DFT results

compound, space group, case, theory, result
AlGaS2Se, Cc, -, PET-OMat-S (machine-learned potential), "shear modulus (VRH average) 18.81 GPa; VRH Young's modulus 45.72 GPa; maximum phonon frequency at Γ (simulation cell) 449.7 1/cm; E_mix (ref. Ga2S2Se and Al2S2Se, both I41md) 1.220 meV/atom; isotropic Poisson ratio (VRH) 0.216; polycrystalline longitudinal sound velocity 4.076 km s⁻¹"
Li2UN2, P-3m1, "(11-20) facet, slab thickness = 6.9 Å", r2SCAN meta-GGA, vacuum work function 2.45 eV
CaY2Au2CuIn3, Amm2, "(110) facet, slab thickness = 5.4 Å", r2SCAN+SOC, vacuum work function 3.48 eV
lanthanum niobate, Cmc2_1, -, DFT (PBEsol), E_f -3.24 eV/atom